F-terminated α-Al2O3(0001) (10.2 F/nm²), reaction Al(acnac)2* + F* + Hacnac(g) → Al(acnac)3* + HF(g) (acnac = 4-iminopent-2-en-2-olate) at a top Al atom (originally bonded to 3 F and 3 O), for a reconstructed variant of the surface, lateral cell area 1.37 nm² by ωB97M-V//r²SCAN+rVV10 (remark: not checked against measurements; a state may be metastable; crowded by its periodic images; the surface has many rebuilt forms, and lower ones may exist) => reaction energy of the ligand uptake step -0.13 eV
α-AlF3(11-20), reaction Al* + F* + Zn(C2H5)2(g) → Al(C2H5)* + ZnF(C2H5)(g) at a top Al atom (originally bonded to 5 F), 1.39 nm² cell by HSE06-D3(BJ)//r²SCAN+rVV10 (remark: not checked against measurements) => reaction energy of the ligand uptake step 0.52 eV
sixfold-coordinated site on GaF3(01-12), reaction Ga(OCH3)2* + F* + Si(CH3)3(OCH3)(g) → Ga(OCH3)3* + SiF(CH3)3(g) at a top Ga atom (originally bonded to 6 F), lateral cell area of 2.01 nm² by HSE06-D3(BJ)//r²SCAN+rVV10 (remark: not checked against measurements; a state may be metastable) => reaction energy of the ligand uptake step -0.09 eV
surface-fluorinated monoclinic HfO2(-111) (F coverage: 18.3 atoms/nm²), reaction HfCl2* + F* + HCl(g) → HfCl3* + HF(g) at a top Hf atom (originally bonded to 6 F; already out on the surface, 6.3 Å from its lattice site), for a reconstructed variant of the surface, lateral cell area 1.31 nm² by rev-vdW-DF2//r²SCAN+rVV10 (remark: not checked against measurements; the surface has many rebuilt forms, and lower ones may exist; the surface is metastable, as it has a lower form) => reaction energy of the ligand uptake step 0.27 eV
GaN(0001), with three F for every four top Ga atoms, reaction Ga(NMe2)2* + F* + Ga(NMe2)3(g) → Ga(NMe2)3* + GaF(NMe2)2(g) at a top Ga atom (originally bonded to 3 N and 3 F), 1.40 nm² cell by ωB97M-V//r²SCAN+rVV10 (remark: not checked against measurements; a state may be metastable; includes a rearrangement of the surface; the polar slab has an unscreened field) => reaction energy of the ligand uptake step 0.93 eV
pristine rutile GeO2(110), reaction Ge(HCOO)2* + HCOOH(g) → Ge(HCOO)3* + H* (on O) at a top Ge atom (originally bonded to 5 O), lateral cell area of 1.43 nm² by r²SCAN+rVV10 (remark: not checked against measurements; a state may be metastable; sensitive to the slab's thickness) => reaction energy of the ligand uptake step -1.05 eV
sixfold-coordinated site on ScF3(100), reaction Sc(OCH3)2* + F* + CH3OH(g) → Sc(OCH3)3* + HF(g) at a top Sc atom (originally bonded to 6 F), lateral cell area of 1.62 nm² by HSE06-D3(BJ)//r²SCAN+rVV10 (remark: not checked against measurements) => reaction energy of the ligand uptake step 0.52 eV
rutile SnO2(110) fluorinated to a coverage of 9.3 F atoms/nm², reaction Sn* + TMEDA(g) → Sn(TMEDA)* (TMEDA = tetramethylethylenediamine) at a top Sn atom (originally bonded to 5 O and 1 F), lateral cell area of 1.29 nm² by HSE06-D3(BJ)//r²SCAN+rVV10 (remark: not checked against measurements; a state may be metastable; its electronic state is in doubt; sensitive to the slab's thickness) => reaction energy of the ligand uptake step 0.12 eV
HfF4(100) + 1 HfF4 unit, reaction Hf(HCOO)2* + F* + HCOOH(g) → Hf(HCOO)3* + HF(g) at the added Hf atom (originally bonded to 6 F), lateral cell area of 1.52 nm² by HSE06-D3(BJ)//r²SCAN+rVV10 (remark: not checked against measurements) => reaction energy of the ligand uptake step -0.25 eV
amorphous ZrF4, reaction ZrH3* + F* + SiH4(g) → ZrH4* + SiH3F(g) at a top Zr atom (originally bonded to 6 F), 1.39 nm² cell by HSE06-D3(BJ)//r²SCAN+rVV10 (remark: not checked against measurements; one site of one small amorphous model) => reaction energy of the ligand uptake step 0.93 eV
adsorbate-free MgO(100), reaction MgCl2* + en(g) → MgCl2(en)* (en = ethylenediamine) at a top Mg atom (originally bonded to 5 O), lateral cell area of 1.41 nm² by rev-vdW-DF2//r²SCAN+rVV10 (remark: not checked against measurements; a state may be metastable) => reaction energy of the ligand uptake step -1.40 eV
a-SiO2 with free OH at 1.4 per nm², reaction Si(hfac)2* + Hhfac(g) → Si(hfac)3* + H* (on O) at a top Si atom (originally bonded to 4 O), lateral cell area of 1.45 nm² by rev-vdW-DF2//r²SCAN+rVV10 (remark: not checked against measurements; a state is an ion pair, not a neutral adsorbed molecule; a state may be metastable; another Si also takes a fifth neighbour, which the equation doesn't show; crowded by its periodic images; one patch of a glass that a learned potential made; the site is in a strained three-membered ring; the surface is metastable, as it has a lower form) => reaction energy of the ligand uptake step -0.57 eV